DFT (r2SCAN) predicts that an In atom (bonded to 6 O; 3.71 Å from the defect) at an O vacancy (charge +2; the missing O was bonded to 3 In; nearest metals In at 2.3 Å, In at 2.7 Å, In at 2.8 Å, Zn at 2.9 Å and Zn at 3.0 Å) in amorphous oxide of In and Zn in the atomic ratio 2:1 (remark: such values missed their lab check, which had only other elements; a learned potential made the glass; includes a lasting rearrangement of the glass; the sign means little, as η is near 1) has a ¹¹⁵In nuclear quadrupole coupling constant (C_Q) of -136 MHz and a quadrupolar asymmetry of 0.92.

r2SCAN with semicore states predicts that an In atom (bonded to 6 O at 2.08 to 2.35 Å) in amorphous In-Ga-Zn-O (In:Ga:Zn = 2:3:1) (pristine, quenched model 3) (remark: such values missed their lab check, which had only other elements; a learned potential made the glass) has a ¹¹⁵In nuclear quadrupole coupling constant (C_Q) of 219 MHz.

HSE06 on r2SCAN geometries predicts that an In atom (bonded to 6 O; 3.34 Å from the defect) at interstitial H (charge -1; as H on metal; nearest metals In at 1.8 Å, In at 1.8 Å, Ga at 3.0 Å, Ga at 3.1 Å and In at 3.3 Å) in amorphous In-Ga oxide (In:Ga = 2:1) (remark: such values missed their lab check, which had only other elements; a learned potential made the glass; usually not the lowest form at this charge) has a ¹¹⁵In nuclear quadrupole coupling constant (C_Q) of -132 MHz.

LAK on r2SCAN geometries gives an In atom (bonded to 6 O at 2.09 to 2.31 Å) (the higher in coupling of 2 such) in amorphous In-Ga-Zn-O (In:Ga:Zn = 10:1:1) (pristine, quenched model 5) (remark: such values missed their lab check, which had only other elements; a learned potential made the glass) a ¹¹⁵In nuclear quadrupole coupling constant (C_Q) of 206 MHz.

HSE06 on r2SCAN geometries predicts that an In atom (neighbours O at 2.12, 2.12, 2.14, 2.18 and 2.19 Å; nearest metal In at 3.10 Å; 3.3 Å from the defect) at interstitial H (charge +1; as a hydroxyl; nearest metals In at 2.4 Å, In at 2.6 Å, Ga at 3.0 Å, In at 3.1 Å and In at 3.3 Å) in amorphous In-Ga-Zn-O (In:Ga:Zn = 3:2:1) (remark: such values missed their lab check, which had only other elements; a learned potential made the glass) has a ¹¹⁵In nuclear quadrupole coupling constant (C_Q) of 280 MHz and a quadrupolar asymmetry of 0.01.

DFT (r2SCAN) gives an In atom (with a share of the trapped electrons; neighbours O at 2.15, 2.20, 2.24, 2.27 and 2.44 Å; nearest metal In at 2.93 Å; 1.95 Å from the defect) at an O vacancy (charge 0; the missing O was bonded to 3 In and 1 Zn; nearest metals In at 2.0 Å, In at 2.1 Å, Zn at 2.5 Å, In at 2.7 Å and Zn at 2.9 Å) in amorphous In-Ga-Zn oxide (In:Ga:Zn = 3:1:1) (remark: such values missed their lab check, which had only other elements; a learned potential made the glass; it may ionize in a larger cell) a ¹¹⁵In nuclear quadrupole coupling constant (C_Q) of -107 MHz and a quadrupolar asymmetry of 0.83.

LAK on r2SCAN geometries predicts that an In atom (neighbours O at 2.05, 2.06, 2.08, 2.21 and 2.35 Å; nearest metal In at 3.01 Å; 2.61 Å from the defect) at interstitial H (charge +1; as a hydroxyl; nearest metals In at 2.6 Å, In at 2.6 Å, In at 3.0 Å, In at 3.4 Å and In at 3.4 Å) in amorphous oxide of In and Ga in the atomic ratio 1:1 (remark: such values missed their lab check, which had only other elements; a learned potential made the glass) has a ¹¹⁵In nuclear quadrupole coupling constant (C_Q) of 304 MHz and a quadrupolar asymmetry of 0.60.

DFT (r2SCAN) predicts that an In atom (bonded to 6 O; 3.72 Å from the defect) at an O vacancy (charge +2; the missing O was bonded to 3 In; nearest metals In at 2.3 Å, In at 2.5 Å, In at 2.8 Å, In at 3.2 Å and In at 3.2 Å) in amorphous oxide of In and Zn in the atomic ratio 5:1 (remark: such values missed their lab check, which had only other elements; a learned potential made the glass) has a ¹¹⁵In nuclear quadrupole coupling constant (C_Q) of -153 MHz and a quadrupolar asymmetry of 0.64.

HSE06 on r2SCAN geometries predicts that an In atom (bonded to 5 O; 2.69 Å from the defect) at interstitial H (charge +1; as a hydroxyl; nearest metals Ga at 2.4 Å, In at 2.6 Å, In at 2.7 Å, In at 3.4 Å and In at 3.6 Å) in amorphous In-Ga oxide (In:Ga = 3:1) (remark: such values missed their lab check, which had only other elements; a learned potential made the glass; the sign means little, as η is near 1) has a ¹¹⁵In nuclear quadrupole coupling constant (C_Q) of 180 MHz.

DFT (r2SCAN) gives an In atom (bonded to 6 O; 3.26 Å from the defect) at interstitial H (charge -1; as H on metal; nearest metals Zn at 1.7 Å, Zn at 1.7 Å, Ga at 2.6 Å, Ga at 3.1 Å and In at 3.3 Å) in amorphous In-Ga-Zn-O (In:Ga:Zn = 1:4:1) (remark: such values missed their lab check, which had only other elements; a learned potential made the glass; usually not the lowest form at this charge) a ¹¹⁵In nuclear quadrupole coupling constant (C_Q) of -136 MHz and a quadrupolar asymmetry of 0.22.

LAK on r2SCAN geometries gives an In atom (neighbours O at 2.15, 2.18, 2.24 and 2.25 Å; H at 1.74 Å; nearest metal In at 3.18 Å; 1.74 Å from the defect) at two interstitial H from a split H2 (charge 0; as one H on metal and a hydroxyl; the metals nearest to either H are In at 1.7 Å, In at 2.7 Å, In at 2.8 Å, In at 2.9 Å and In at 3.2 Å) in amorphous-phase In$_{2}$O$_{3}$ (remark: such values missed their lab check, which had only other elements; a learned potential made the glass; includes a lasting rearrangement of the glass) a ¹¹⁵In nuclear quadrupole coupling constant (C_Q) of -386 MHz and a quadrupolar asymmetry of 0.57.